| crystal | space group | method | bulk elastic modulus [GPa] |
|---|---|---|---|
| LiNbOsSn | F-43m | DFT (PBEsol) | 181 |
| MgZn5O6 | P31m | DFT (PBEsol) | 141 |
| Ti5HfSb2 | P-4m2 | PET-OMat-S (machine-learned potential) | 106 |
| RhSc3S6 | R-3 | PET-OMat-S (machine-learned potential) | 69 |
| AgPt2Zn | I-4m2 | PET-OMat-S (machine-learned potential) | 161 |
| HfMo4 | R-3m | PET-OMat-S (machine-learned potential) | 212 |
| Ba2CaB2S6 | C2/m | DFT (PBEsol) | 43 |
| Pt2AuIn | P4/mmm | MACE-MPA-0 (machine-learned potential) | 170 |
| Cd2HgZnSeS3 | Pmm2 | DFT (PBEsol) | 62 |
| Sc3Ir2Ni | Cmmm | MACE-MPA-0 (machine-learned potential) | 144 |
| SrPdF6 | R-3m | DFT (PBEsol) | 59 |
| AgMg2InO4 | I-42m | SevenNet-0+D3(BJ) (machine-learned potential) | 103 |
| GaAsSiS | P3m1 | rev-vdW-DF2 | 34 |
| AlB2N2P | I-4m2 | vdW-DF2 | 189 |
| Lu3ScS4F4 | I4mm | PBE0+SOC | 119 |
| TaPtRhZn | I-4m2 | SevenNet-l3i5 (machine-learned potential) | 203 |